When an O atom (bonded to 2 In and 2 Zn; 2.95 Å from the defect) at interstitial H (charge -1; as a hydroxyl; nearest metals Zn at 2.4 Å, Ga at 2.4 Å, Zn at 2.7 Å, In at 3.1 Å and In at 3.3 Å) in InGaZnO$_4$ in the amorphous state is calculated with HSE06 on r2SCAN geometries (remark: such values missed their lab check; a learned potential made the glass; metals trap two of the electrons, and in HSE06 such forms are almost never as stable as charge +1; includes a lasting rearrangement of the glass), the C_Q(¹⁷O) is -3.05 MHz. When an O atom (bonded to 3 In and 1 Zn; 2.62 Å from the defect) at an O vacancy holding two H (charge +2; as one H on metal and a hydroxyl; the missing O was bonded to 3 In and 1 Ga; nearest metals Ga at 1.8 Å, In at 2.3 Å, In at 2.3 Å, In at 2.3 Å and In at 3.5 Å) in amorphous In-Ga-Zn oxide (In:Ga:Zn = 5:1:3) is calculated with LAK on r2SCAN geometries (remark: such values missed their lab check; a learned potential made the glass), the C_Q(¹⁷O) is -3.10 MHz.